## zinc blende GaSb, N_Sb center, neutral charge state, defect density 1×10²⁰ cm⁻³
r2SCAN + T-matrix and Boltzmann transport results
remark: this method missed its lab check
average phonon-defect relaxation rate 1/τ at 0.5 THz, mass mismatch only: 0.042 ns⁻¹
average phonon-defect relaxation rate 1/τ at 1 THz, mass mismatch only: 0.71 ns⁻¹
average phonon-defect relaxation rate 1/τ at 1.5 THz, mass mismatch only: 6.3 ns⁻¹
average phonon-defect relaxation rate 1/τ at 2 THz, mass mismatch only: 29 ns⁻¹
average phonon-defect relaxation rate 1/τ at 3 THz, mass mismatch only: 21 ns⁻¹

## zinc blende GeSi (F-43m), Co_Si center, ordered host, 1×10²⁰ defects per cm³ in charge state 0, spin 2S = 1
r2SCAN + T-matrix and Boltzmann transport results
remark: this method missed its lab check; leaves out scattering by the defect's spin or reorientation; rough, as its electronic state depends on the k-points; the real, disordered material conducts heat much less well
average phonon-defect relaxation rate 1/τ at 0.5 THz, mass mismatch only: 0.0018 ns⁻¹
average phonon-defect relaxation rate 1/τ at 1 THz, mass mismatch only: 0.031 ns⁻¹
average phonon-defect relaxation rate 1/τ at 1.5 THz, mass mismatch only: 0.19 ns⁻¹
average phonon-defect relaxation rate 1/τ at 2 THz, mass mismatch only: 0.95 ns⁻¹
average phonon-defect relaxation rate 1/τ at 3 THz, mass mismatch only: 11 ns⁻¹
average phonon-defect relaxation rate 1/τ at 4 THz, mass mismatch only: 6.4 ns⁻¹

## α-Ga2O3 (R-3c), Mg on Ga's site, charge +1, no free-carrier scattering, 1e20 defects/cm³
HSE06 (partly with r2SCAN force constants) + T-matrix and Boltzmann transport results
remark: the same calculation in r2SCAN missed its lab check on dopants that give free carriers
average phonon-defect relaxation rate 1/τ at 1.5 THz, mass mismatch only: 0.099 ns⁻¹
average phonon-defect relaxation rate 1/τ at 2 THz, mass mismatch only: 0.32 ns⁻¹
average phonon-defect relaxation rate 1/τ at 3 THz, mass mismatch only: 1.8 ns⁻¹
average phonon-defect relaxation rate 1/τ at 4 THz, mass mismatch only: 8.7 ns⁻¹
average phonon-defect relaxation rate 1/τ at 6 THz, mass mismatch only: 36 ns⁻¹
average phonon-defect relaxation rate 1/τ at 8 THz, mass mismatch only: 46 ns⁻¹

## wurtzite ZnO (P63mc), N_O center, charge 0, 1 unpaired e⁻, defect conc. 1E20/cm³
r2SCAN + T-matrix and Boltzmann transport results
remark: this method missed its lab check; leaves out scattering by the defect's spin or reorientation; the change in the bonds probably reaches beyond the atoms calculated
average phonon-defect relaxation rate 1/τ at 1.5 THz, mass mismatch only: 0.00073 ns⁻¹
average phonon-defect relaxation rate 1/τ at 2 THz, mass mismatch only: 0.0022 ns⁻¹
average phonon-defect relaxation rate 1/τ at 3 THz, mass mismatch only: 0.018 ns⁻¹
average phonon-defect relaxation rate 1/τ at 4 THz, mass mismatch only: 0.016 ns⁻¹

## rhombohedral GaInZnO4 (R3m), Br_O center, ordered crystal model, O site in a 1 Ga/3 Zn coordination shell, defect charge q = +1, N_def = 1×10^20 cm^-3, phonon-electron scattering omitted
PBEsol (partly with r2SCAN force constants) + T-matrix and Boltzmann transport results
remark: the same calculation in r2SCAN missed its lab check on dopants that give free carriers; the real, disordered material conducts heat much less well
average phonon-defect relaxation rate 1/τ at 0.5 THz, mass mismatch only: 0.0056 ns⁻¹
average phonon-defect relaxation rate 1/τ at 1 THz, mass mismatch only: 0.098 ns⁻¹
average phonon-defect relaxation rate 1/τ at 1.5 THz, mass mismatch only: 0.61 ns⁻¹
average phonon-defect relaxation rate 1/τ at 2 THz, mass mismatch only: 2.8 ns⁻¹
average phonon-defect relaxation rate 1/τ at 3 THz, mass mismatch only: 20 ns⁻¹
average phonon-defect relaxation rate 1/τ at 4 THz, mass mismatch only: 24 ns⁻¹

## zinc blende ZnSe (F-43m), N_Se center, charge state -1, free-carrier scattering neglected, defect concentration 1 × 10²⁰ cm⁻³
r2SCAN + T-matrix and Boltzmann transport results
remark: this method missed its lab check on dopants that give free carriers
average phonon-defect relaxation rate 1/τ at 0.5 THz, mass mismatch only: 0.017 ns⁻¹
average phonon-defect relaxation rate 1/τ at 1 THz, mass mismatch only: 0.29 ns⁻¹
average phonon-defect relaxation rate 1/τ at 1.5 THz, mass mismatch only: 1.7 ns⁻¹
average phonon-defect relaxation rate 1/τ at 2 THz, mass mismatch only: 7.5 ns⁻¹
average phonon-defect relaxation rate 1/τ at 3 THz, mass mismatch only: 25 ns⁻¹

## diamond (C), Ba_C center, charge state -2, free-carrier scattering neglected, defect concentration 1 × 10²⁰ cm⁻³
HSE06 (partly with r2SCAN force constants) + T-matrix and Boltzmann transport results
remark: the same calculation in r2SCAN missed its lab check on dopants that give free carriers; from a small supercell, whose images affect the defect strongly
average phonon-defect relaxation rate 1/τ at 4 THz, mass mismatch only: 8.9 ns⁻¹
average phonon-defect relaxation rate 1/τ at 6 THz, mass mismatch only: 220 ns⁻¹
average phonon-defect relaxation rate 1/τ at 8 THz, mass mismatch only: 730 ns⁻¹
average phonon-defect relaxation rate 1/τ at 12 THz, mass mismatch only: 96 ns⁻¹
average phonon-defect relaxation rate 1/τ at 16 THz, mass mismatch only: 59 ns⁻¹
average phonon-defect relaxation rate 1/τ at 24 THz, mass mismatch only: 75 ns⁻¹

## sphalerite ZnTe, As_Zn center, charge state +1, free-carrier scattering neglected, defect concentration 1 × 10²⁰ cm⁻³
r2SCAN + T-matrix and Boltzmann transport results
remark: this method missed its lab check on dopants that give free carriers
average phonon-defect relaxation rate 1/τ at 0.5 THz, mass mismatch only: 0.00053 ns⁻¹
average phonon-defect relaxation rate 1/τ at 1 THz, mass mismatch only: 0.016 ns⁻¹
average phonon-defect relaxation rate 1/τ at 1.5 THz, mass mismatch only: 0.29 ns⁻¹
average phonon-defect relaxation rate 1/τ at 2 THz, mass mismatch only: 0.48 ns⁻¹

## wurtzite InN (P63mc), Y on In's site, neutral, 1e20 defects/cm³
PBEsol (partly with r2SCAN force constants) + T-matrix and Boltzmann transport results
remark: the same calculation in r2SCAN missed its lab check; the host's gap nearly or wholly closes in this functional
average phonon-defect relaxation rate 1/τ at 0.5 THz, mass mismatch only: 0.0011 ns⁻¹
average phonon-defect relaxation rate 1/τ at 1 THz, mass mismatch only: 0.018 ns⁻¹
average phonon-defect relaxation rate 1/τ at 1.5 THz, mass mismatch only: 0.095 ns⁻¹
average phonon-defect relaxation rate 1/τ at 2 THz, mass mismatch only: 0.35 ns⁻¹
average phonon-defect relaxation rate 1/τ at 3 THz, mass mismatch only: 3.8 ns⁻¹
average phonon-defect relaxation rate 1/τ at 4 THz, mass mismatch only: 7.1 ns⁻¹

## alpha-Ge, Ta_Ge center, q = +1, Ta relaxed off-site to a vacancy–interstitial-like geometry, no electron–phonon scattering, defect density 1e20 cm⁻³
PBEsol (partly with r2SCAN force constants) + T-matrix and Boltzmann transport results
remark: the same calculation in r2SCAN missed its lab check on dopants that give free carriers; from a small supercell, whose images affect the defect strongly; the host's gap nearly or wholly closes in this functional; the force constants are rough; sensitive to a small gap between the defect's levels
average phonon-defect relaxation rate 1/τ at 0.5 THz, mass mismatch only: 0.034 ns⁻¹
average phonon-defect relaxation rate 1/τ at 1 THz, mass mismatch only: 0.86 ns⁻¹
average phonon-defect relaxation rate 1/τ at 1.5 THz, mass mismatch only: 21 ns⁻¹
average phonon-defect relaxation rate 1/τ at 2 THz, mass mismatch only: 39 ns⁻¹
average phonon-defect relaxation rate 1/τ at 3 THz, mass mismatch only: 19 ns⁻¹
average phonon-defect relaxation rate 1/τ at 4 THz, mass mismatch only: 13 ns⁻¹

## 4H-SiC (P63mc), Cr_C center, polytype 4H, cubic-like (k) C position, uncharged, 2 unpaired e⁻, Cr displaced on relaxation to an interstitial-like position next to the vacated site, 1E20 defects/cm3
r2SCAN + T-matrix and Boltzmann transport results
remark: this method missed its lab check; leaves out scattering by the defect's spin or reorientation
average phonon-defect relaxation rate 1/τ at 2 THz, mass mismatch only: 0.16 ns⁻¹
average phonon-defect relaxation rate 1/τ at 3 THz, mass mismatch only: 0.92 ns⁻¹
average phonon-defect relaxation rate 1/τ at 4 THz, mass mismatch only: 3.7 ns⁻¹
average phonon-defect relaxation rate 1/τ at 6 THz, mass mismatch only: 44 ns⁻¹
average phonon-defect relaxation rate 1/τ at 8 THz, mass mismatch only: 120 ns⁻¹
average phonon-defect relaxation rate 1/τ at 12 THz, mass mismatch only: 46 ns⁻¹

## diamond cubic Si, I_Si center, q = +2, S = 1/2, n_def = 1 × 10²⁰ cm⁻³, no scattering by free electrons or holes
r2SCAN + T-matrix and Boltzmann transport results
remark: this method missed its lab check on dopants that give free carriers; leaves out scattering by the defect's spin or reorientation
average phonon-defect relaxation rate 1/τ at 1 THz, mass mismatch only: 0.39 ns⁻¹
average phonon-defect relaxation rate 1/τ at 1.5 THz, mass mismatch only: 2.8 ns⁻¹
average phonon-defect relaxation rate 1/τ at 2 THz, mass mismatch only: 16 ns⁻¹
average phonon-defect relaxation rate 1/τ at 3 THz, mass mismatch only: 330 ns⁻¹
average phonon-defect relaxation rate 1/τ at 4 THz, mass mismatch only: 88 ns⁻¹
average phonon-defect relaxation rate 1/τ at 6 THz, mass mismatch only: 63 ns⁻¹